Computed values

## Sc2AuAlC (P4/mmm)
DFT (r2SCAN) results
remark: metallic, and in good metals electrons carry most of the heat
bulk over shear modulus: 1.66
longitudinal sound speed: 5.84 km/s
transverse sound speed: 3.38 km/s
mean sound speed: 3.75 km/s
Debye temperature: 442 K
minimum lattice thermal conductivity: 1.1 W/(m K)

## Ir₄La₂Ge₃P (No. 115)
DFT (r2SCAN) results
remark: metallic, and in good metals electrons carry most of the heat
bulk over shear modulus: 2.39
longitudinal sound speed: 4.69 km/s
transverse sound speed: 2.43 km/s
mean sound speed: 2.72 km/s
Debye temperature: 307 K
minimum lattice thermal conductivity: 0.76 W/(m K)

## Pd2PtBi6 (P-31m)
r²SCAN+rVV10 results
remark: metallic, and in good metals electrons carry most of the heat
bulk over shear modulus: 3.29
longitudinal sound speed: 3.17 km/s
transverse sound speed: 1.48 km/s
mean sound speed: 1.66 km/s
Debye temperature: 166 K
minimum lattice thermal conductivity: 0.38 W/(m K)

## VUNaO₆ (No. 14)
DFT (r2SCAN) results
bulk over shear modulus: 1.68
longitudinal sound speed: 3.51 km/s
transverse sound speed: 2.02 km/s
mean sound speed: 2.25 km/s
Debye temperature: 275 K
minimum lattice thermal conductivity: 0.71 W/(m K)

## SnIrTi (No. 8)
DFT (r2SCAN) results
bulk over shear modulus: 2.25
longitudinal sound speed: 4.82 km/s
transverse sound speed: 2.55 km/s
mean sound speed: 2.85 km/s
Debye temperature: 319 K
minimum lattice thermal conductivity: 0.78 W/(m K)

## InMn₂AgTe₄ (No. 121)
r²SCAN+rVV10 results
bulk over shear modulus: 3.46
longitudinal sound speed: 3.31 km/s
transverse sound speed: 1.51 km/s
mean sound speed: 1.70 km/s
Debye temperature: 160 K
minimum lattice thermal conductivity: 0.35 W/(m K)

## Ir₃Ta₂Mg₂ (No. 166)
DFT (r2SCAN) results
remark: metallic, and in good metals electrons carry most of the heat
bulk over shear modulus: 2.10
longitudinal sound speed: 4.35 km/s
transverse sound speed: 2.35 km/s
mean sound speed: 2.62 km/s
Debye temperature: 300 K
minimum lattice thermal conductivity: 0.74 W/(m K)

## C₂₄H₂₆Cd₂N₄O₁₀ (No. 2)
r²SCAN+rVV10 results
bulk over shear modulus: 2.50
longitudinal sound speed: 4.00 km/s
transverse sound speed: 2.04 km/s
mean sound speed: 2.29 km/s
Debye temperature: 323 K
minimum lattice thermal conductivity: 1.0 W/(m K)

## MgAuZn (P-62m)
DFT (r2SCAN) results
remark: metallic, and in good metals electrons carry most of the heat
bulk over shear modulus: 4.03
longitudinal sound speed: 3.66 km/s
transverse sound speed: 1.58 km/s
mean sound speed: 1.79 km/s
Debye temperature: 204 K
minimum lattice thermal conductivity: 0.56 W/(m K)

## Sn₃Rh₂Ca₂ (No. 12)
DFT (r2SCAN) results
remark: metallic, and in good metals electrons carry most of the heat
bulk over shear modulus: 2.02
longitudinal sound speed: 4.39 km/s
transverse sound speed: 2.40 km/s
mean sound speed: 2.67 km/s
Debye temperature: 282 K
minimum lattice thermal conductivity: 0.64 W/(m K)

## PtAlSi (F-43m)
DFT (r2SCAN) results
remark: metallic, and in good metals electrons carry most of the heat
bulk over shear modulus: 3.80
longitudinal sound speed: 5.13 km/s
transverse sound speed: 2.26 km/s
mean sound speed: 2.55 km/s
Debye temperature: 300 K
minimum lattice thermal conductivity: 0.84 W/(m K)

## AlGeO₃ (No. 162)
DFT (r2SCAN) results
bulk over shear modulus: 1.89
longitudinal sound speed: 7.69 km/s
transverse sound speed: 4.28 km/s
mean sound speed: 4.77 km/s
Debye temperature: 626 K
minimum lattice thermal conductivity: 1.8 W/(m K)

## NbTi₂B₄ (No. 71)
DFT (r2SCAN) results
remark: metallic, and in good metals electrons carry most of the heat
bulk over shear modulus: 1.11
longitudinal sound speed: 9.96 km/s
transverse sound speed: 6.37 km/s
mean sound speed: 7.00 km/s
Debye temperature: 970 K
minimum lattice thermal conductivity: 2.7 W/(m K)

## AlZn₂AgO₄ (No. 121)
DFT (r2SCAN) results
bulk over shear modulus: 4.22
longitudinal sound speed: 5.71 km/s
transverse sound speed: 2.43 km/s
mean sound speed: 2.74 km/s
Debye temperature: 355 K
minimum lattice thermal conductivity: 1.1 W/(m K)

## Ti2Ga3 (P4/m)
DFT (r2SCAN) results
remark: metallic, and in good metals electrons carry most of the heat
bulk over shear modulus: 1.51
longitudinal sound speed: 5.85 km/s
transverse sound speed: 3.47 km/s
mean sound speed: 3.84 km/s
Debye temperature: 459 K
minimum lattice thermal conductivity: 1.1 W/(m K)

## Sr2LuIrO6 (P21/c)
DFT (r2SCAN) results
bulk over shear modulus: 2.40
longitudinal sound speed: 5.58 km/s
transverse sound speed: 2.89 km/s
mean sound speed: 3.23 km/s
Debye temperature: 405 K
minimum lattice thermal conductivity: 1.1 W/(m K)